Calculated properties

[Boltzmann equation in r²SCAN] LiAlW2Si3N8 (P63/mmc): share of the lattice thermal conductivity that is tunnelling between modes at 300 K by the Boltzmann equation in r2SCAN = 1.50 %, ratio of the best direction's lattice thermal conductivity to the worst's at 300 K by the Boltzmann equation in r2SCAN = 16.71, lattice thermal conductivity in its worst direction at 300 K by the Boltzmann equation in r2SCAN = 5.85 W/(m K), mean width of the phonons, as a share of their frequency, at 300 K by the Boltzmann equation in r2SCAN = 0.59 %, mean lattice thermal conductivity in r2SCAN at 300 K = 67.1 W/(m K)
[r2SCAN] MnB (I41/amd), (114) surface: surface energy = 2.69 J/m²
[r2SCAN] NaCl-type dysprosium arsenide: phonon-limited resistivity at 300 K = 29.7 μΩ cm
[r2SCAN] BaGa2O4 (barium gallate) (P21): density = 5.10 g/cm³, energy above competing phases = 7 meV/atom, cohesive energy = 5.14 eV/atom
[r2SCAN] NaPd3H (Amm2): volume = 13.2 Å³ per atom
[r²SCAN's bands fitted to HSE06's (with spin-orbit coupling)] Au3InO6 (R-3m), temperature: 900, bands: hse06, carriers: electrons, doping: 19: band gap of the bands used, in HSE06 with spin-orbit coupling = 3.14 eV
[r2SCAN] Sc2MoC2Se (P-3m1), (01-13) surface: work function = 4.17 eV
[r2SCAN] Ca5Zr3Nb2C4O6 (R-3m): shear modulus = 117 GPa, Young's modulus = 287 GPa
[r2SCAN] L10 FeNi (P4/mmm): shear modulus = 83 GPa, Young's modulus = 219 GPa
[r2SCAN] Ti3Sn2O8 (R-3m): formation energy = -2.67 eV per atom
[r2SCAN] HfWRe2N6 (C2221), (112)-oriented surface (remark: may be polar): surface energy = 2.46 J/m²
[r²SCAN+rVV10] BaAg2Te2 (Pnma), (210)-oriented surface: ionization energy = 4.73 eV